Compound; Case; Theory; Remark; Result
otherwise pristine Si(001)-2×1 surface except for one Ge atom located just underneath the site; "reaction SiH2* → SiH* + H* (decomposition of an adsorbed fragment; the group's H moves to a surface Si atom that is bonded to its site) bridging neighbouring atoms of two dimers in one row (Si and Si), 2.36 nm² surface cell"; rev-vdW-DF2//r2SCAN+rVV10; "r2SCAN+rVV10 missed its lab check on barriers; a state with two lone dangling bonds may have a lower, spin-polarized form"; "forward activation energy 0.73 eV; ΔE‡_rev 0.69 eV"
a-SiO₂ with a surface OH coverage of 4.1 per nm²; reaction OH* + BuNH2 → C4H10N* + H2O (BuNH2 = butylamine), 1.45 nm² supercell; ωB97M-V//r2SCAN+rVV10; "r2SCAN+rVV10 missed its lab check on barriers; a lower path may exist; one patch of a glass that a learned potential made; the slab has a lower form"; "activation energy from the adsorbed state 1.69 eV; transition-state energy relative to the separated reactants 0.46 eV"
otherwise H-passivated Si(110) surface; reaction Si2H6(g) → Si2H5* + H* (dissociative adsorption) at two bonded surface atoms (bare Si and bare Si), 1.25 nm² surface cell; HSE06-D3(BJ)//r2SCAN+rVV10; r2SCAN+rVV10 missed its lab check on barriers; "activation barrier relative to the adsorbed state 0.29 eV; transition-state energy relative to the separated reactants -0.37 eV; ΔE‡_rev 2.20 eV; effective energy barrier (largest climb from any state to any later state on the path) 0.29 eV"
β-phase Si₃N₄(0001) with surface group densities of 6.0 nm⁻² (NH₂) and 6.0 nm⁻² (NH); "reaction N-SiCl3* + N2H4 → N-SiCl2(NHNH2)* + HCl (co-reactant's ligand exchange; following N-H* + SiCl4 → N-SiCl3* + HCl; the grafted Si is bonded to one NH of the surface), 1.50 nm² surface cell"; r2SCAN+rVV10; this method missed its lab check on barriers; "activation barrier relative to the adsorbed state 0.71 eV; transition-state energy relative to the separated reactants 0.02 eV"
amorphous-phase HfO₂, θ(F) = 6.7 nm⁻²; ligand transfer F* + Al(CH3)3 → CH3* + AlF(CH3)2, which hands CH3 to a top Hf atom (originally bonded to 5 F and 1 O), 1.19 nm² surface cell; RPBE//r2SCAN+rVV10; "r2SCAN+rVV10 missed its lab check on barriers; a higher saddle may lie on the way; a lower path may exist; one patch of a glass that a learned potential made; the surface is metastable, as it has a lower form"; "activation barrier relative to the adsorbed state 1.21 eV; transition-state energy relative to the separated reactants 0.91 eV; ETS − E_products(ads) 1.39 eV; overall energy barrier, desorption included (largest energy rise from any state to any later state) 1.21 eV"
bare anatase TiO2(001); etch step CHF3(g) → CF2 (near the surface, with no covalent bond to it) + F (on 1 Ti) + H (on 1 O) (CHF3 breaking its C-F bond), 1.28 nm² cell; RPBE//r2SCAN+rVV10; "not checked against measurements; a higher saddle may lie on the way; the saddle covers only a later part of the step"; "activation barrier relative to the adsorbed state 0.50 eV; transition-state energy relative to the separated reactants 0.60 eV; overall activation barrier (maximum energy increase from any state to a subsequent one) 0.60 eV"